Relaxed structures from a DFT study of the aqueous cleavage of the Si-C bond of Si(OSiH3)(OH)2-CH3 (a cluster model of a low-k organosilicate) by F⁻ with NH4⁺; 3 further explicit waters, its parts already together

They can include metastable forms and fragments. Learned potentials proposed many of the starting structures.

The reactants' complex (1 C, 1 F, 18 H, 1 N, 6 O and 2 Si atoms, singlet), relaxed in B3LYP-D4 in a continuum of water:
29
pbc="F F F"
O -0.317 2.225 -0.382
Si -0.719 0.822 -1.118
O 0.65 -0.022 -1.463
O -1.599 -0.121 -0.071
Si -2.958 -1.061 -0.004
C -1.704 1.216 -2.624
F 2.026 -1.873 1.53
N 2.871 0.331 0.353
O 0.898 -2.551 -0.688
O 0.025 -0.418 2.369
O 1.107 2.009 1.926
H 0.209 2.208 0.459
H 0.681 -0.996 -1.23
H -4.125 -0.309 -0.524
H -2.763 -2.289 -0.812
H -3.177 -1.424 1.414
H -1.107 1.813 -3.332
H -2.608 1.792 -2.366
H -2.018 0.293 -3.137
H 2.66 -0.577 0.861
H 2.595 1.121 0.958
H 2.273 0.353 -0.493
H 3.861 0.4 0.101
H 0.051 -2.98 -0.495
H 1.317 -2.368 0.205
H -0.574 -0.395 1.601
H 0.772 -1.016 2.088
H 0.972 2.66 2.631
H 0.699 1.158 2.244

The products' complex (1 C, 1 F, 18 H, 1 N, 6 O and 2 Si atoms, singlet), relaxed in B3LYP-D4 in a continuum of water:
29
pbc="F F F"
O 1.457 0.778 0.254
Si 0.765 1.508 1.47
O -0.246 2.738 1.094
O -0.024 0.509 2.5
Si -0.153 -0.876 3.36
C -1.979 -0.833 -0.089
F 1.869 2.235 2.427
N 1.432 -1.81 -0.344
O 0.696 1.221 -2.201
O 0.347 -1.388 -2.958
O -1.462 2.644 -1.33
H 0.478 -0.419 -2.807
H -0.733 2.7 0.231
H -1.583 -1.107 3.674
H 0.37 -2.027 2.582
H 0.615 -0.762 4.625
H -1.6 -1.737 0.409
H -2.556 -0.233 0.63
H -2.624 -1.122 -0.931
H 2.371 -2.218 -0.315
H 1.457 -0.783 -0.02
H 1.069 -1.83 -1.321
H 0.813 -2.357 0.262
H 1.045 1.091 -1.258
H 1.365 1.745 -2.667
H -1.132 -0.241 -0.459
H 0.918 -1.608 -3.709
H -2.232 2.055 -1.333
H -0.743 2.129 -1.774

An intermediate (1 C, 1 F, 18 H, 1 N, 6 O and 2 Si atoms, singlet), relaxed in B3LYP-D4 in a continuum of water:
29
pbc="F F F"
O -1.782 0.741 0.208
Si -0.784 0.295 1.507
O 0.646 1.185 1.791
O 0.125 -0.739 0.375
Si 1.655 -1.306 0.372
C -1.257 -1.14 2.616
F -1.648 1.476 2.514
N 1.573 2.406 -0.57
O -0.546 1.519 -2.121
O -1.408 -2.117 -1.384
O -0.091 -0.891 -3.451
H -2.461 1.379 0.469
H 1.595 3.43 -0.52
H 2.619 -0.325 -0.195
H 1.701 -2.525 -0.477
H 2.124 -1.671 1.735
H -0.35 -1.657 2.971
H -1.827 -1.88 2.029
H -1.858 -0.852 3.49
H 0.52 1.886 2.448
H 1.324 2.008 0.366
H 2.494 2.064 -0.859
H 0.837 2.095 -1.261
H -0.344 0.7 -2.63
H -1.046 1.205 -1.329
H -1.208 -3.055 -1.247
H -0.897 -1.637 -0.682
H -0.546 -1.434 -2.759
H 0.839 -1.16 -3.406
